Simulation summary

DFT-PBEsol predicts that a neutral silicon vacancy defect (Vac_{Si}) in YPd₂Si [#194] (supercell of 32 atoms) has a D(E) averaged from about 0.4 eV below to about 0.4 eV above EF of 0.525 states/eV per atom.
DFT-PBEsol gives a neutral N-on-Ga antisite in Zr10Ga6N [P-31m] (34-atom cell) a D(E) averaged from about 0.4 eV below to about 0.4 eV above EF of 0.787 states/eV per atom.
GAM gives Ca₆Zn₅Ga [#65] a D(E) averaged from about 0.4 eV below to about 0.4 eV above EF of 0.647 states/eV per atom.
hybrid DFT (HSE06) gives a neutral gold vacancy defect (Vac_{Au}) (site 3 of 3) in Au₈Al [#12] (supercell of 27 atoms) a D(E) averaged from about 0.4 eV below to about 0.4 eV above EF of 0.261 states/eV per atom.
r2SCAN+rVV10 gives a neutral W vacancy (10-fold site) in NbW2S3Te3 [Cm] (27-atom cell) a D(E) averaged from about 0.4 eV below to about 0.4 eV above EF of 0.405 states/eV per atom.
DFT (r2SCAN) gives Au₄In₃Sn₃ [#156] a D(E) averaged from about 0.4 eV below to about 0.4 eV above EF of 0.346 states/eV per atom.
DFT-PBEsol predicts that V₂MnSn₂Si₄ [#5] has a D(E) averaged from about 0.4 eV below to about 0.4 eV above EF of 0.438 states/eV per atom, a spin polarization around the Fermi energy of -26.15 % and a maximum site-projected spin moment of 1.070 Bohr magnetons.
DFT (r2SCAN) gives a neutral silver vacancy defect (Vac_{Ag}) (site 1 of 2) in Pt₁₃Ag₃ [#187] (supercell of 48 atoms) a D(E) averaged from about 0.4 eV below to about 0.4 eV above EF of 1.038 states/eV per atom.
hybrid DFT (HSE06) predicts that MoIrRh₃Ni₃ [#115] has a D(E) averaged from about 0.4 eV below to about 0.4 eV above EF of 0.906 states/eV per atom.
r2SCAN+SOC gives Mg3Ir2RhIn3 [P-62m] a D(E) averaged from about 0.4 eV below to about 0.4 eV above EF of 0.404 states/eV per atom.
DFT-PBEsol predicts that a cadmium atom occupying a manganese lattice site (Cd_{Mn}) (site 1 of 2) in MnNi₅ [#69] (site fraction 1/8) (remark: doubtful: it relaxed to a cell whose proportions differ from the given one's by over 8%) has a D(E) averaged from about 0.4 eV below to about 0.4 eV above EF of 1.382 states/eV per atom, a spin polarization around the Fermi energy of -43.99 %, a total spin magnetic moment of the cell of 14.17 Bohr magnetons and a maximum site-projected spin moment of 2.803 Bohr magnetons.
optB88-vdW gives BaSrAl4Ge4 [Cmmm] (remark: doubtful: it relaxed to a cell whose proportions differ from the given one's by over 8%) a D(E) averaged from about 0.4 eV below to about 0.4 eV above EF of 0.234 states/eV per atom and an enthalpy of mixing ΔH_mix from the I4/mmm end members BaAl₂Ge₂ and SrAl₂Ge₂ of 1.794 meV atom⁻¹.
r2SCAN+D3(BJ) gives TiIr₂RhAl₄ [#166] (remark: not the ground state) a D(E) averaged from about 0.4 eV below to about 0.4 eV above EF of 0.443 states/eV per atom, a spin polarization around the Fermi energy of 58.46 % and a maximum site-projected spin moment of 1.173 Bohr magnetons.
DFT-PBEsol predicts that a carbon atom occupying a boron lattice site (C_{B}) in Fe₂Rh₆B [#225] (site fraction 1/4) has a D(E) averaged from about 0.4 eV below to about 0.4 eV above EF of 0.927 states/eV per atom, a spin polarization around the Fermi energy of -7.26 % and a maximum site-projected spin moment of 3.297 Bohr magnetons.
DFT-PBEsol predicts that Si substituting for Ge in CrCoGe [P63/mmc] (1 in 12) has a D(E) averaged from about 0.4 eV below to about 0.4 eV above EF of 1.060 states/eV per atom, a spin polarization around the Fermi energy of 26.58 %, a total spin magnetic moment of the cell of 26.48 Bohr magnetons and a maximum site-projected spin moment of 1.660 Bohr magnetons.
rev-vdW-DF2 predicts that a neutral Al-on-Pd antisite in Ca3Pd4Al4 [I-42m] (33-atom cell) has a D(E) averaged from about 0.4 eV below to about 0.4 eV above EF of 0.443 states/eV per atom.
hybrid DFT (HSE06) gives a neutral Ca vacancy (20-fold site) in Ca3Pt6PdB2 [C2/m] (36-atom cell) a D(E) averaged from about 0.4 eV below to about 0.4 eV above EF of 0.250 states/eV per atom.
hybrid DFT (HSE06) predicts that YPtPdIn [#216] has a D(E) averaged from about 0.4 eV below to about 0.4 eV above EF of 0.402 states/eV per atom.
DFT (r2SCAN) gives a neutral magnesium antisite on the gold site (Mg_{Au}) in BaMgAuZn [#160] (supercell of 32 atoms) a D(E) averaged from about 0.4 eV below to about 0.4 eV above EF of 0.583 states/eV per atom.
optB88-vdW predicts that a neutral iridium vacancy defect (Vac_{Ir}) in SrCaIr₂Si₂ [#99] (supercell of 24 atoms) has a D(E) averaged from about 0.4 eV below to about 0.4 eV above EF of 0.518 states/eV per atom.
DFT (r2SCAN) predicts that a neutral gallium vacancy defect (Vac_{Ga}) in Mg₅Ga₄Al₄ [#2] (supercell of 26 atoms) has a D(E) averaged from about 0.4 eV below to about 0.4 eV above EF of 0.377 states/eV per atom.
vdW-DF-cx predicts that Hf₂Zr₃TiIn₂ [#69] has a D(E) averaged from about 0.4 eV below to about 0.4 eV above EF of 1.004 states/eV per atom.
DFT (r2SCAN) gives a palladium atom occupying a rhodium lattice site (Pd_{Rh}) in EuRhAl₄Si₂ [#123] (site fraction 1/4) a D(E) averaged from about 0.4 eV below to about 0.4 eV above EF of 0.402 states/eV per atom, a spin polarization around the Fermi energy of 43.83 %, a total spin magnetic moment of the cell of 27.52 Bohr magnetons and a maximum site-projected spin moment of 6.832 Bohr magnetons.
hybrid DFT (HSE06) gives an iron atom occupying a ruthenium lattice site (Fe_{Ru}) in Ba₃CaRu₂O₉ [#164] (x_Fe = 16.7%) a D(E) averaged from about 0.4 eV below to about 0.4 eV above EF of 0.000 states/eV per atom, a total spin magnetic moment of the cell of 0.000 Bohr magnetons and a maximum site-projected spin moment of 2.736 Bohr magnetons.
MS1 predicts that a neutral tellurium vacancy defect (Vac_{Te}) (next to 1 Ga and 5 In) in In₂GaTe₂Se [#107] (supercell of 30 atoms) has a D(E) averaged from about 0.4 eV below to about 0.4 eV above EF of 0.336 states/eV per atom.
hybrid DFT (HSE06) gives Ge substituting for Si in CaAl2Si2 [P63/mmc] (1 in 12) a D(E) averaged from about 0.4 eV below to about 0.4 eV above EF of 0.104 states/eV per atom.
DFT-PBEsol gives a neutral nitrogen vacancy defect (Vac_{N}) (site 2 of 2) in Zr₃Mo₃N₄ [#155] (supercell of 40 atoms) a D(E) averaged from about 0.4 eV below to about 0.4 eV above EF of 0.505 states/eV per atom.
DFT (r2SCAN) gives a silicon atom occupying a germanium lattice site (Si_{Ge}) in La₃In₄Ge [#140] (site fraction 1/4) a D(E) averaged from about 0.4 eV below to about 0.4 eV above EF of 0.613 states/eV per atom.
DFT (r2SCAN) predicts that Nb₂₀LiGa₁₅ [#38] has a D(E) averaged from about 0.4 eV below to about 0.4 eV above EF of 0.490 states/eV per atom.
r2SCAN+SOC predicts that Sc substituting for Ti in TiAl3 [C2/m] (1 in 9) has a D(E) averaged from about 0.4 eV below to about 0.4 eV above EF of 0.502 states/eV per atom.
DFT (r2SCAN) predicts that a neutral Si vacancy in CaRhSiN [P4/nmm] (32-atom cell) has a D(E) averaged from about 0.4 eV below to about 0.4 eV above EF of 0.198 states/eV per atom.
hybrid DFT (HSE06) predicts that I substituting for Te in Sn3Te [P4/mmm] (1 in 8) has a D(E) averaged from about 0.4 eV below to about 0.4 eV above EF of 0.393 states/eV per atom.